DFT results

| Crystal | Case | Functional | Remark | Result |
|---|---|---|---|---|
| NiCp2 adsorbed on hydroxylated monoclinic HfO2(-111), with 2.3 terminal OH and 2.3 bridging OH per nm² | coverage 0.76 per nm², intact | ωB97M-V//r²SCAN+rVV10 | not checked against measurements | adsorption energy (negative if bound) -0.95 eV |
| Cl₂ on the (101) surface of α-cristobalite SiO₂ carrying 4.9 Si–CH₃ groups per nm² | coverage 0.61 per nm², intact | rev-vdW-DF2//r²SCAN+rVV10 | not checked against measurements; at best metastable, as a reacted form is lower in r2SCAN+rVV10 | adsorption energy (negative if bound) -0.24 eV |
| CO on Cl/Ru(0001) at an Cl precoverage of 5.9 atoms/nm² | 1.02 nm² cell | r²SCAN+rVV10//rev-vdW-DF2 | the same calculation in rev-vdW-DF2 missed its lab check on clean surfaces | adsorption energy (negative if bound) -2.10 eV; change in adsorption energy from the clean surface (positive if weaker) 0.12 eV |
| N₂H₄(ads) on Mo(110) precovered with cyclopentadienyl (Cp) groups at 2.3 per nm² | 1.75 nm² cell | r²SCAN+rVV10//rev-vdW-DF2 | the same calculation in rev-vdW-DF2 missed its lab check on clean surfaces | adsorption energy (negative if bound) -1.36 eV |
| PH₃ precursor or reactant on an unpassivated α-MoO₃(010) surface | coverage 0.77 per nm², intact | RPBE-D3//r²SCAN+rVV10 | not checked against measurements | adsorption energy (negative if bound) -0.33 eV |
| SO₂ on θ = 0.25 ML O (fcc hollows, 2×2) on Ir(111) | coverage 0.98 per nm², intact | r²SCAN+rVV10 | not checked against measurements; a bond of the surface opens | adsorption energy (negative if bound) -1.88 eV |
| Hf(OiPr)4 adsorbed on hydroxylated anatase TiO2(001), with 4.7 terminal OH per nm² | coverage 0.39 per nm², intact | rev-vdW-DF2//r²SCAN+rVV10 | not checked against measurements; distant slab atoms move, so it may depend on the cell's size; the real surface's reconstruction is left out; counts from the monomer, though the vapour can be largely dimers | adsorption energy (negative if bound) -2.04 eV |
| CH₃CH₂CH₃* on N/Ti-terminated TiN(100) | - | rev-vdW-DF2 | this method missed its lab check | adsorption energy (negative if bound) -0.35 eV; formation energy (against CH4(g) and H2(g)) 0.98 eV |